First-principles data

the aqueous cleavage of the Si-Sb bond of SiF3-SbH2 (a cluster model of antimony-doped silicon) by HF (3 further explicit waters, etchant at 1 mol/L, associative path) was studied in ωB97M-V/SMD//B3LYP-D4 (remark: this method missed its lab check), where its Gibbs energy of the product complex relative to the separated reactants (25 °C) equals -71.4 kJ/mol.

Within r2SCAN-D4/SMD//B3LYP-D4, the aqueous cleavage of the Si-N bond of Si(OH)F2-NHSiH3 (a cluster model of silicon nitride) by H2PO4⁻ (3 further explicit waters, etchant at 1 mol/L, associative path) (remark: this method missed its lab check) is found to have a Gibbs energy of the product complex relative to the separated reactants (25 °C) of -31.5 kJ/mol.

the aqueous cleavage of the Si-C bond of SiF3-CH2NH2 (a cluster model of a low-k film, as made or after a plasma) by OH⁻ (3 further explicit waters, etchant at 1 mol/L, associative path) was studied in ωB97M-V/SMD//B3LYP-D4 (remark: this method missed its lab check), where its Gibbs energy of the product complex relative to the separated reactants (25 °C) equals -173.4 kJ/mol.

Within r2SCAN-D4/SMD//B3LYP-D4, the wet-etch step in which H₃PO₄ in water breaks the In-N bond of the InN cluster model InCl₂(H₂O)-NHIn(OH)₂(H₂O) (3 further explicit waters, etchant at 1 mol/L, a path on which the metal first binds the new group) (remark: this method missed its lab check; includes the metal's uptake of water; the metal may hold too few waters; forms with a further bridge, which can be much lower, were left out) is found to have a Gibbs energy of the product complex relative to the separated reactants (25 °C) of -105.3 kJ/mol.

F⁻ attack on a Ti(OH)₂F-OTi(OH)₃ cluster representing TiO₂ with Ti–O bond rupture in aqueous medium (3 further explicit waters, etchant at 1 mol/L, a path on which the metal first binds the new group) was studied in ωB97M-V/C-PCM//B3LYP-D4 (remark: this method missed its lab check; includes the metal's uptake of water; the metal may hold too few waters; forms with a further bridge, which can be much lower, were left out), where its Gibbs energy of the product complex relative to the separated reactants (25 °C) equals -27.0 kJ/mol.

Within ωB97M-V/C-PCM//B3LYP-D4, Si-N bond breaking by H2O (NH₃-assisted, aqueous, Si3N4 cluster model Si(NHSiH₃)(NH₂)₂-NHSiH₃) (3 further explicit waters, etchant at 1 mol/L, associative path) (remark: this method missed its lab check) is found to have a Gibbs energy of the product complex relative to the separated reactants (25 °C) of -12.0 kJ/mol.

Within ωB97M-V/SMD//B3LYP-D4, the wet-etch step in which H₃PO₄ in water breaks the Si-O bond of the SiO₂ cluster model SiF₃-OSiF₃ (3 further explicit waters, etchant at 1 mol/L, associative path) (remark: this method missed its lab check) is found to have a Gibbs energy of the product complex relative to the separated reactants (25 °C) of 18.5 kJ/mol.

F⁻ attack on the germanium model cluster Ge(GeH₃)(OH)₂-GeH₃ with Ge–Ge bond rupture in aqueous solution (no further explicit waters, etchant at 1 mol/L, associative path) was studied in r2SCAN-D4/SMD//B3LYP-D4 (remark: this method missed its lab check; with so few waters the separated reactants lie too high, so the etchant seems too reactive), where its Gibbs energy of the product complex relative to the separated reactants (25 °C) equals -21.1 kJ/mol.

Within ωB97M-V/SMD//B3LYP-D4, the wet-etch step in which HF in water breaks the V-O bond of the V₂O₅ cluster model VO(OH)₂-OVO(OH)₂ (3 further explicit waters, etchant at 1 mol/L, a path on which the metal first binds the new group) (remark: this method missed its lab check; includes the metal's uptake of water; the metal may hold too few waters; forms with a further bridge, which can be much lower, were left out) is found to have a Gibbs energy of the product complex relative to the separated reactants (25 °C) of 30.3 kJ/mol.

the aqueous cleavage of the Ge-Si bond of Ge(OH)3-SiH3 (a cluster model of SiGe) by OH⁻ with N(CH3)4⁺ (3 further explicit waters, etchant at 1 mol/L, its parts already together, associative path) was studied in r2SCAN-D4/SMD//B3LYP-D4 (remark: this method missed its lab check), where its Gibbs energy of the product complex relative to the separated reactants (25 °C) equals -31.2 kJ/mol.

the aqueous cleavage of the Si-Si bond of Si(SiH3)2(OH)-SiH3 (a cluster model of silicon) by OH⁻ (2 further explicit waters, etchant at 1 mol/L, associative path) was studied in PBE0-D3(BJ)/SMD//B3LYP-D4 (remark: this method missed its lab check), where its Gibbs energy of the product complex relative to the separated reactants (25 °C) equals -83.4 kJ/mol.

the aqueous cleavage of the In-N bond of In(OH)F(H2O)-NHIn(OH)2(H2O) (a cluster model of InN) by HF2⁻ (3 further explicit waters, etchant at 1 mol/L, a path on which the metal first binds the new group) was studied in LC-ωPBE-D3(BJ)/SMD//B3LYP-D4 (remark: this method missed its lab check; includes the metal's uptake of water; the metal may hold too few waters; forms with a further bridge, which can be much lower, were left out), where its Gibbs energy of the product complex relative to the separated reactants (25 °C) equals -56.7 kJ/mol.

Within LC-ωPBE-D3(BJ)/SMD//B3LYP-D4, Si–P bond cleavage of the Si(OH)₃–PH₂ cluster (P-doped Si model) by HF₂⁻ in water (3 further explicit waters, etchant at 1 mol/L, associative path) (remark: this method missed its lab check) is found to have a Gibbs energy of the product complex relative to the separated reactants (25 °C) of -70.7 kJ/mol.

OH⁻-mediated Si–Ge bond scission in the SiGe model cluster Si(GeH₃)(OH)₂-GeH₃ in water (1 further explicit water, etchant at 1 mol/L, associative path) was studied in r2SCAN-D4/SMD//B3LYP-D4 (remark: this method missed its lab check; with so few waters the separated reactants lie too high, so the etchant seems too reactive), where its Gibbs energy of the product complex relative to the separated reactants (25 °C) equals -120.4 kJ/mol.

the aqueous cleavage of the Si-Ge bond of Si(OH)2-Ge on an edge of a ten-atom cage cut from silicon and capped with H, as on a (100) face, with Si elsewhere (a cluster model of SiGe) by water (3 further explicit waters, in pure water, associative path) was studied in LC-ωPBE-D3(BJ)/SMD//B3LYP-D4 (remark: this method missed its lab check), where its Gibbs energy of the product complex relative to the separated reactants (25 °C) equals -44.9 kJ/mol.

Within DLPNO-CCSD(T)/CBS//B3LYP-D4 plus ωB97M-V/SMD solvation, hydrolysis of the Si–O bond in the SiO₂ cluster model SiF₃-OSi(OH)₃ by H2O in aqueous solution (no further explicit waters, etchant at 1 mol/L, associative path) (remark: this method missed its lab check) is found to have a Gibbs energy of the product complex relative to the separated reactants (25 °C) of 24.6 kJ/mol.